Simulation summary

[DFT-r2SCAN] SnGeSi2O8 (Imm2), +0.5% uniaxial strain parallel to [010]: maximum distance from Ge to its first-shell neighbors = 1.927 Å, avg. transverse strain εT = -0.046 %
[DFT-PBEsol] NiCu2Al (R-3m), +2.25% uniaxial strain parallel to [0001]: volume per atom = 12 Å^3/atom
[WC] Cu2Sb2Se5, two-dimensional (2D) nanosheet, biaxial in-plane strain ε = -1%: density of states within about 0.2 eV of the Fermi energy = 0.606 states/eV per atom
[HSE06@PBE] In8Te3Se3S2 (P3m1), +1.2% uniaxial strain parallel to [1-100]: calculated direct gap Eg,dir = 0.366 eV
[DFT-r2SCAN] HfTi6N7 (I4/mmm), +2% biaxial strain in the (001) plane, other dimensions held: calculated band gap = 0.0 eV
[DFT-PBEsol] Cd2PCl (R3m), (0001) plane strained biaxially by +1.6%: volume per atom = 28 Å^3/atom
[r²SCAN+rVV10] Mo2STe3 (Imm2), +0.5% biaxial strain in the (010) plane: electron effective mass = 0.61 m_e
[MACE-MPA-0 (machine-learned potential)] ordered Hf0.5Ti0.5O2 (P-4m2): volume per atom = 11 Å^3/atom
[DFT-HSE06] cubic rubidium hexafluorosilicate, -0.5% uniaxial strain parallel to [001]: calculated band gap = 9.1 eV
[DFT-PBE] Ga3PAsSb (Imm2): ΔHf = -0.3 eV per atom
[DFT-PBE] BaNCOCl (P21/m): average distance from the O site to its first coordination shell = 1.232 Å
[PBEsol+D3(BJ)] In7P4As3 (Cm): ΔHf = -0.1 eV per atom
[DFT-PBEsol] ordered W0.8Mo0.2N (P-6m2), (0001) plane strained biaxially by +1%: strain along the (0001) plane normal = -0.733 %
[DFT-PBE] YbMg2SbBi (P3m1), -0.75% uniaxial strain parallel to [0001]: a = 4.727 Å, density = 6.281 g/cm3, average distance from each atom to its closest neighbor = 2.976 Å, shortest Mg nearest-neighbour distance = 2.889 Å
[DFT-HSE06] ordered W0.5Mo0.5O3, two-dimensional (2D) nanosheet (remark: doubtful): EA = 7.5 eV
[DFT-PBE] titanium orthosilicate (Cmmm) (remark: without LO-TO splitting): highest-frequency Γ mode without LO–TO splitting = 829 1/cm
[PBE+D3(BJ)] ordered VS1.5Te0.5 (P3m1): density = 4.967 g/cm3, average distance from each atom to its closest neighbor = 2.400 Å, a = 3.230 Å, length of lattice vector c = 12.05 Å, ⟨d⟩ from the V site to its 6 NNs = 2.433 Å
[DFT-PBEsol] FeNiB2 (Amm2), (001) plane strained biaxially by +1%: maximum distance from Fe to its first-shell neighbors = 2.147 Å, strain along the (001) plane normal = -0.726 %
[PET-OMAD-S (machine-learned potential)] ZrWC (Ima2) (remark: without LO-TO splitting): highest-frequency Γ mode without LO–TO splitting = 560 1/cm
[DFT-PBEsol] TaNbO5 (P2/m), at 20 GPa: harmonic average of the effective mass of holes over crystal directions = 2.373 m_e
[BLYP] CsLaIrO4 (I4mm), constrained to the RbLaIrO4 lattice: density of states within about 0.2 eV of the Fermi energy = 0.597 states/eV per atom
[DFT-PBEsol] Sr2HfTiO6 (Amm2): volume per atom = 13 Å^3/atom
[GLLB-SC] PtZrTiS6, two-dimensional (2D) nanosheet: electron effective mass = 1.22 m_e
[DFT-r2SCAN] Pb2CGe (P-4m2): ΔHf = 1.0 eV per atom